formula & system & theory & remark & Bader charge of Mo (ground state) [e] & Bader charge of Mo (with the core hole, counting its charge) [e] & range of the initial-state Mo 3d5/2 shifts over the like atoms (highest less lowest) [eV] \\
\hline
pristine Mo(110) & surface Mo atom (bonded to 10 Mo, and to 2 C of the adsorbate; level with the adsorbate-free surface's top heavy atom; one of 2 alike) beside intact adsorbed Mo(C6H6)2, coverage = 0.89/nm2 & r2SCAN on r2SCAN+rVV10 geometries & partly dissociated, with a bond stretched by over 18% & 0.35 & -0.13 & 0.11 \\